crystal; case; functional; remark; result
clean m-HfO2(001); "surface Hf atom (bonded to 4 O, and to 2 O of the adsorbate; 0.8 Å below the adsorbate-free surface's top heavy atom) beside reacted acetylacetone (enol) (split into C5H7O2 (on Hf) and H (on O)), coverage = 0.95/nm2"; r2SCAN ΔSCF on r2SCAN+rVV10 geometries; "its lab check passed, but had no case like this; the surface is metastable, as it has a lower form; other products may be lower; less sure for a transition metal in a compound"; "Hf 4f7/2 CLS relative to the substrate component -0.01 eV; initial-state component of the Hf 4f7/2 binding energy shift with respect to the substrate line -0.19 eV; Hf 4f7/2 core-level shift from the substrate line (final-state part only) 0.18 eV"
α-cristobalite SiO2(101) with 4.9 single silanols per nm²; "Hf atom (in C6H20HfLaN3O2; bonded to O and 3 N) of the adsorbed product of the step La-O-H* + Hf(NMe2)4 → La-O-Hf(NMe2)3* + HNMe2 (earlier: LaCp3 binds at O-H and loses Cp as CpH, then H2O replaces the grafted group's Cp with OH, releasing CpH (twice)), coverage 0.61 per nm²"; HSE06 ΔSCF on r2SCAN+rVV10 geometries; "not checked against measurements; the product may have lower forms; less sure, as electrons probably drifted into a level that the hole pulls down; less sure for a transition metal in a compound"; Hf 4f7/2 CLS (reference: Hf bonded to 4 N in gas-phase TDMAHf) 0.41 eV